Calculated properties

formula  case  functional  remark  result
bare bixbyite Y2O3(111)  etch step (*Cl)2(*O)2(*OH)3YCl → the surface without it + YCl3(g) (YCl3 leaving; once the site has reacted with 3 HCl), 1.94 nm² cell  HSE06-D3(BJ)//r²SCAN+rVV10  not checked against measurements; it's only for a move to another site; the saddle may be that of another motion  activation energy E_a 2.29 eV; backward activation energy E_a,b (adsorbed products as reference) 0.64 eV; maximum energy increase from any state to any later state along the reaction path, counting desorption 5.76 eV
amorphous Ga-Zn oxide (Ga:Zn = 2:1)  O atom (bonded to 2 Ga and 1 Zn; 2.83 Å from the defect) at interstitial H (charge -1; as H on metal; nearest metals Ga at 1.7 Å, Ga at 1.8 Å, Zn at 2.7 Å, Zn at 3.0 Å and Ga at 3.1 Å)  r²SCAN  such values missed their lab check; a learned potential made the glass; usually not the lowest form at this charge  NQCC C_Q for ¹⁷O 5.42 MHz; quadrupolar asymmetry 0.84
Si–Ge bond cleavage in Si(GeH₃)₂(OH)-GeH₃ (a cluster model of SiGe) by HF together with H₃O⁺ in aqueous solution  extra explicit H2O: 3, etchant: 1 mol/L, preassociated, mechanism: associative  PBE0-D3(BJ)/SMD//B3LYP-D4  this method missed its lab check; the change with temperature is unreliable; ωB97M-V's barriers for Ge and SiGe are far above those from measured etch rates  log10(k_Eyring/s⁻¹) per bond at 80 °C with 1 mol/L pre-associated etchant -5.1
the reaction CH3CH2CH2C* → CH3CH2CHC* + H* on Ni/Si-terminated NiSi(010) (axes b < a < c)  -  RPBE//rev-vdW-DF2  -  barrier height from the adsorbed reactant to the transition state 0.70 eV